First-principles data

- BeCd$_4$Te$_5$ (space group I$\bar{4}$), at 2 GPa: B3LYP calculated direct band gap 2.329 eV
- wurtzite MgTe (space group P6$_3$mc), +0.75% biaxial strain in the (0001) plane: GGA-PBEsol calculated band gap 2.30 eV; vs lab value: unstrained MgTe (β, wurtzite, P63mc): band gap 3.49 eV (direct)